Computed values

WC gives MgTiPtCu [F4̄3m] (lattice parameters set to MgTiPtPd values) a near-Fermi-level density of states (DOS, window half-width ≈ 0.2 eV) of 0.837 states/eV per atom and an average band velocity magnitude at EF of 3.065 10⁵ m/s. DFT-LDA gives AgHg₂InTe₂Se₂ [Fmm2] a cell volume per atom of 30.2 Å^3/atom.